{"compound": "wurtzite gallium(III) nitride", "space_group": "P63mc", "system": "Mg_Ga defect, under the most favourable growth conditions for the dopant, Δμ_Mg = -0.85 eV and Δμ_Ga = -0.27 eV relative to the elemental phases", "method": "r2SCAN with HSE06 band edges", "remark": "not checked against measurements", "energy of formation for net charge 0 with the electron chemical potential at the VBM [eV]": 2.18, "energy of formation for net charge -1 with the electron chemical potential at the VBM [eV]": 2.50, "energy of defect formation with the Fermi level at the gap centre [eV]": 0.89}
{"compound": "alpha-arsenic tritelluride", "system": "Sn_As defect, 4i site, CN = 6 (Te), d_avg = 2.87 Å, optimal growth limit for incorporation, with μ_Sn − μ_Sn(elemental) = -0.58 eV and μ_As − μ_As(elemental) = -0.02 eV", "method": "r2SCAN+rVV10 with HSE06 band edges", "remark": "not checked against measurements", "energy of formation for net charge +1 with the electron chemical potential at the VBM [eV]": -0.11, "energy of formation for net charge 0 with the electron chemical potential at the VBM [eV]": 0.31, "energy of formation for net charge -1 with the electron chemical potential at the VBM [eV]": 0.81, "energy of defect formation with the Fermi level at the gap centre [eV]": 0.27}
{"compound": "2H-molybdenum diselenide", "space_group": "P63/mmc", "system": "Zr_Mo defect, under the most favourable growth conditions for the dopant, Δμ_Zr = -2.45 eV and Δμ_Mo = 0 eV relative to the elemental phases", "method": "r2SCAN+rVV10 with HSE06 band edges", "remark": "not checked against measurements", "energy of formation for net charge -1 with the electron chemical potential at the VBM [eV]": 1.86, "energy of formation for net charge -2 with the electron chemical potential at the VBM [eV]": 2.58, "energy of defect formation with the Fermi level at the gap centre [eV]": 1.16}
{"compound": "rhombohedral ZnInGaO4 (indium gallium zinc oxide)", "space_group": "R3m", "system": "N_O defect, substitutional 3a site bonded to 3 Ga, mean bond length at the site 1.91 Å, chemical-potential limit that minimises the formation energy, μ_N − μ_N(elemental) = -1.03 eV, μ_O − μ_O(elemental) = -3.07 eV", "method": "r2SCAN with HSE06 band edges", "remark": "not checked against measurements", "energy of formation for net charge 0 with the electron chemical potential at the VBM [eV]": 2.16, "energy of formation for net charge -1 with the electron chemical potential at the VBM [eV]": 4.54, "energy of defect formation with the Fermi level at the gap centre [eV]": 2.16}
{"compound": "alpha-quartz germania", "space_group": "P3121", "system": "P_Ge defect, for atomic reservoirs at Δμ(P) = 0 eV and Δμ(Ge) = 0 eV, zero being the pure element", "method": "r2SCAN with HSE06 band edges", "remark": "not checked against measurements", "energy of formation for net charge +1 with the electron chemical potential at the VBM [eV]": -5.19, "energy of formation for net charge -1 with the electron chemical potential at the VBM [eV]": 5.96, "energy of defect formation with the Fermi level at the gap centre [eV]": -2.45}
{"compound": "wurtzite cadmium selenide", "space_group": "P63mc", "system": "In_Cd defect, under the most favourable growth conditions for the dopant, Δμ_In = 0 eV and Δμ_Cd = -0.14 eV relative to the elemental phases", "method": "r2SCAN+rVV10 with HSE06 band edges + a hydrogenic model with r2SCAN's band mass", "remark": "not checked against measurements", "energy of formation for net charge 0 with the electron chemical potential at the VBM [eV]": 0.32}
{"compound": "rhombohedral antimony(III) telluride", "system": "N_Te defect, 6c Wyckoff site, 3-fold coordinated by antimony at 3.00 Å on average, optimal growth conditions for incorporation, nitrogen and tellurium chemical potentials of -1.03 and -0.22 eV relative to the pure elements", "method": "r2SCAN+rVV10 with HSE06 band edges", "remark": "an unsure finite-size correction; not checked against measurements", "energy of formation for net charge -1 with the electron chemical potential at the VBM [eV]": 3.01, "energy of defect formation with the Fermi level at the gap centre [eV]": 2.79}
{"compound": "rhombohedral Bi2Te3", "space_group": "R-3m", "system": "interstitial C, in the growth that favours it most, with chemical potentials relative to the elements of 0 eV for C", "method": "r2SCAN+rVV10 with HSE06 band edges", "remark": "a lower state may be missing; not checked against measurements", "energy of formation for net charge +4 with the electron chemical potential at the VBM [eV]": 3.60, "energy of formation for net charge +3 with the electron chemical potential at the VBM [eV]": 3.71, "energy of formation for net charge +2 with the electron chemical potential at the VBM [eV]": 3.86, "energy of formation for net charge +1 with the electron chemical potential at the VBM [eV]": 4.44, "energy of formation for net charge 0 with the electron chemical potential at the VBM [eV]": 4.86, "energy of formation for net charge -1 with the electron chemical potential at the VBM [eV]": 4.99}